First-principles data

| Crystal | Symmetry | Case | Theory | Remark | Result |
|---|---|---|---|---|---|
| m-HfO<sub>2</sub> | - | selenium-for-oxygen substitution (Se<sub>O</sub>), on the 4e site with 3 Hf + 1 O neighbours at a mean 2.19 Å | r2SCAN with HSE06 band edges | the host's gap may be too narrow; the carriers probably lie mostly on the host's atoms | transition level above valence band (+2/0) 2.19 eV; transition level below conduction band (+2/0) 3.50 eV |
| 4H-SiC | P63mc | Gd on C's site, on the 2a site with 4 Si neighbours at a mean 1.89 Å | HSE06 | the host's gap may be too narrow; not checked against measurements; 4f levels left out | transition level above valence band (+4/+3) 0.52 eV; transition level below conduction band (+4/+3) 2.62 eV; transition level above valence band (+3/+2) 1.23 eV; transition level below conduction band (+3/+2) 1.91 eV; transition level above valence band (+2/+1) 1.91 eV; transition level below conduction band (+2/+1) 1.23 eV |
| rhombohedral LaAlO3 | R-3c | interstitial H, in its lowest form at each charge | HSE06 | not checked against measurements | transition level above valence band (+1/-1) 4.31 eV |
| Cu interstitial in a-Al<sub>2</sub>SiO<sub>5</sub> | - | mean over cells' lowest sites | r2SCAN+rVV10 on r2SCAN geometries | not checked against measurements; a learned potential made the glass | transition level above valence band (+2/+1) 0.68 eV; transition level above valence band (+1/-1) 3.36 eV |
| Se on W's site in free-standing monolayer WSSe (Janus 2H) | - | - | rev-vdW-DF2 | an unsure charge correction; such values missed their lab check | transition level above valence band (-1/-2) 2.25 eV; transition level below conduction band (-1/-2) -0.50 eV; transition level relative to the vacuum level (-1/-2) -3.39 eV |
| rutile SnO2 | P42/mnm | Mn on Sn's site, in its lowest form at each charge | HSE06 | not checked against measurements | transition level above valence band (+1/0) 0.28 eV; pressure coefficient of the transition level's height above the valence band (+1/0) -9 meV/GPa; pressure coefficient of the transition level's depth below the conduction band (+1/0) 64 meV/GPa |
| hexagonal La<sub>2</sub>O<sub>3</sub> | - | aluminum-for-lanthanum substitution (Al<sub>La</sub>), in its lowest form at each charge | r2SCAN | not checked against measurements | transition level above valence band (0/-1) 4.04 eV; pressure coefficient of the transition level's height above the valence band (0/-1) 10 meV/GPa; pressure coefficient of the transition level's depth below the conduction band (0/-1) -8 meV/GPa |
| baddeleyite (ZrO<sub>2</sub>) | - | fluorine-chlorine pair (F<sub>O</sub>–Cl<sub>O</sub>), in its lowest form at each charge | r2SCAN | not checked against measurements | transition level above valence band (+1/0) 4.05 eV; pressure coefficient of the transition level's height above the valence band (+1/0) 13 meV/GPa; pressure coefficient of the transition level's depth below the conduction band (+1/0) -12 meV/GPa |